DFT results

| Formula | Symmetry | System | Theory | Remark | Result |
|---|---|---|---|---|---|
| Ag7Al5Y | C2, #5 | Ge_Al (next to 6 Ag and 4 Al), 1 in 10 | r2SCAN | - | substitution energy E_sub 0.7 eV |
| ScIr6Si4 | P-6m2 | neutral Ir vacancy (11-fold site), 33-atom cell, from the pure elements | PBEsol | - | defect formation enthalpy ΔHf 1.8 eV |
| CaGa2Pt | Cmcm, #63 | - | PBEsol | - | atomic volume 19 Å^3/atom |
| Ag4LaMg8 | I4/mmm, #139 | V_La (q = 0), 52-atom cell | PBEsol | - | density of states N(E) averaged over approximately EF ± 0.4 eV 0.503 states/eV per atom |
| AgGaIn2Sc4(10-10) slab | R-3m, #166 | 5.6 Å film | HSE06 | - | computed E_gap 0.0 eV |
| KNaMoO2F4 | P4/nmm | - | HSE06 | - | lattice parameter a 6.017 Å; c-axis lattice parameter 8.337 Å; density ρ 2.928 g cm⁻³; avg. NN distance rNN 2.016 Å; minimum nearest-neighbour distance 1.732 Å |
| Ag5Au4(110) slab | I4/mmm, #139 | 12.2 Å film | TASK | - | vacuum work function 4.2 eV |
| Rh5W | Amm2, #38 | V_Rh (q = 0) (site 5 of 5), 36-atom cell, W-rich | PET-OMAD-S (machine-learned potential) | - | defect formation enthalpy ΔHf 2.0 eV |
| Ba3Cr2NbO9 | P-3m1, #164 | - | r2SCAN | - | lattice parameter a 5.635 Å; c-axis lattice parameter 6.917 Å |
| Cd4Se7TeZn4 | P3m1, #156 | In_Cd (site 3 of 4), 1 in 12 | HSE06 | - | computed largest spacing between adjacent energy levels near the Fermi level 1.039 eV; computed HOMO-LUMO gap 0.000 eV |
| chalcopyrite BeP2Si | - | - | r²SCAN0 | - | computed E_gap 2.7 eV |
| Co3Mn4Ni | Im-3m, #229 | - | LDA | - | computed E_gap 0.0 eV |
| Ge3Si2 | I41/amd, #141 | V_Ge (q = 0) (next to 4 Ge), 30-atom cell | HSE06 | - | computed HOMO-LUMO gap 0.000 eV |
| Bi2HfMgNi2 | Fdd2, #43 | Hf_i (q = 0), 24-atom cell, from the pure elements | LDA | doubtful: it includes the strain energy of another functional's geometry | defect formation enthalpy ΔHf 2.3 eV |
| GaNiPdSc | F-43m, #216 | Sc_Pd (q = 0), 32-atom cell | PBEsol | - | density of states N(E) averaged over approximately EF ± 0.4 eV 0.621 states/eV per atom |
| PdScZn4 | F-43m, #216 | - | PBEsol | - | density of states N(E) averaged over approximately EF ± 0.4 eV 0.667 states/eV per atom |
| Hf5Mn2Ru4Sc | I4/mmm, #139 | - | r2SCAN | doubtful: it includes the strain energy of another functional's geometry | enthalpy of formation -0.6 eV/atom |
| Ir2Ni | - | (001)-oriented film, about 12 Å thick ({110} on the underlying cubic axes) | PBEsol | - | lattice parameter a 2.690 Å; b-axis length 3.679 Å; avg. NN distance rNN 2.532 Å; geometric thickness (center to center of the outermost atoms) 10.20 Å |
| Co3IrZr2 | R-3m, #166 | Cu_Ir, 1 in 4 | rev-vdW-DF2 | - | density of states N(E) averaged over approximately EF ± 0.4 eV 1.290 states/eV per atom; spin polarization P close to the Fermi level -25.26 %; total spin magnetic moment of the cell 8.292 μ_B; max. atomic spin moment ms 0.833 μ_B |
| Ca2Mg9Sr | R-3m, #166 | Sc_Ca, 1 in 8 | PBEsol | - | lattice parameter a 6.184 Å; c-axis lattice parameter 29.49 Å; ⟨dNN⟩ (dopant site, 16-fold coordination) 3.596 Å; relative change in mean atomic volume -1.231 % |
| BiMg5(10-10) slab | R32, #155 | 6.4 Å film | HSE03 | - | computed E_gap 0.0 eV |
| Mo2V5 | - | (100)-oriented film, about 9 Å thick ({332} on the underlying cubic axes) | HISS | - | density of states N(E) averaged over approximately EF ± 0.2 eV 0.637 states/eV per atom |
| Br2Cl4Cs2Hf(001) slab | C2/m, #12 | 12.2 Å film | PET-MAD-S 1.6 (machine-learned potential) | - | surface energy per unit area 0.1 J/m^2 |
| Ge2In3N8YZn2 | C2, #5 | - | TPSSh | - | onset of the high-absorption region (α ≥ 10/μm) 3.001 eV; reflectance (589 nm) 21.45 %; refractive index n (λ = 589 nm) 2.673; extinction coefficient k at 589 nm 0.347; refractive index n (λ = 193 nm) 2.375; extinction coefficient k at 193 nm 1.425 |